Calculated properties

[r²SCAN] ZnBi4O9 (space group #13): hydrostatic bulk modulus = 83.8 GPa
[r²SCAN] Ba4HfN4 (space group P-1): hydrostatic bulk modulus = 55.2 GPa
[r²SCAN] Pt3BaP2 (space group #12): hydrostatic bulk modulus = 103 GPa
[r²SCAN] Zr2Bi5O12 (space group #12): hydrostatic bulk modulus = 79.1 GPa
[r²SCAN] Fe2ErB2 (space group #139): hydrostatic bulk modulus = 162 GPa
[r²SCAN] YLa3 (space group #187): hydrostatic bulk modulus = 26.7 GPa
[r2SCAN+rVV10] H6O2ZrF6 (space group #15): hydrostatic bulk modulus = 33.3 GPa
[r²SCAN] VAgO2F2 (space group #11): hydrostatic bulk modulus = 49.5 GPa
[r2SCAN+rVV10] CeTl2Sb2S6 (space group #12): hydrostatic bulk modulus = 35.4 GPa
[r²SCAN] AuRhS2O8 (space group #12): hydrostatic bulk modulus = 31.1 GPa
[r2SCAN+rVV10] SnSrOSe (space group #62): hydrostatic bulk modulus = 19.7 GPa
[r²SCAN] GaZnPS (space group #160): hydrostatic bulk modulus = 82.1 GPa